DFT results

Calculations on the surface step SiH4* + Cl* → SiH3* + HCl* on an Mo(110) slab carrying 8.9 preadsorbed Cl atoms per nm² (supercell area of 1.12 nm²) with optB88-vdW//rev-vdW-DF2 (remark: the same calculation in rev-vdW-DF2 missed its lab check on clean surfaces' barriers; the layer rearranges into a higher form than its reference, and a lower one may exist; a lower path, on which other bonds change too, may exist; only an estimate, as no saddle converged) yield a reverse barrier referenced to the products adsorbed separately of 1.18 eV.
Calculations on RuO2* → RuO* + O* on Ru(0001) precovered with 3.9 C/nm² (supercell area of 1.02 nm²) with r²SCAN+rVV10//rev-vdW-DF2 (remark: the same calculation in rev-vdW-DF2 missed its lab check on clean surfaces' barriers; the layer rearranges into a higher form than its reference, and a lower one may exist; the search may have missed a lower arrangement of the layer) yield a reverse barrier referenced to the products adsorbed separately of 0.44 eV.